First-principles data

RPBE run on N diffusion along the coincidence interface of Mo(110) with TiN(001), matched at 12:10 surface cells, rotated by 26.2°, TiN strained by -1.9% and -4.1% (remark: the same calculation in r2SCAN missed its lab check; an idealized interface) finished: energy of substitutional N relative to the lowest-energy N configuration there = 1.00 eV, excess energy of N on an interstitial site over the most favorable N configuration there = 0.00 eV
PBEsol run on N diffusion along the coincidence interface of Cu(111) with β-Si3N4(0001), matched at 9:1 surface cells, rotated by 0°, Si3N4 strained by -0.3% and -0.3% (remark: the same calculation in r2SCAN missed its lab check; an idealized interface) finished: energy of substitutional N relative to the lowest-energy N configuration there = 0.58 eV, excess energy of N on an interstitial site over the most favorable N configuration there = 0.00 eV